DFT results

| compound | case | theory | average oxygen–tungsten distance for the bonds that attach the adsorbate to the surface [angstrom] | average carbon–tungsten distance for the bonds that attach the adsorbate to the surface [angstrom] | mean Bader charge of the largest adsorbed fragment of a molecule [e] | change in surface dipole moment per simulation cell from the uninhibited surface (positive when its positive end faces outward) [e Å] |
|---|---|---|---|---|---|---|
| bare W(110) surface | full inhibitor layer of benzaldehyde (bound by benzaldehyde → C7H5O* + ½ H2), 2.0 molecules per nm² in a 1.48 nm² surface cell | r2SCAN+rVV10 | 2.11 | 2.39 | -2.16 | 0.92 |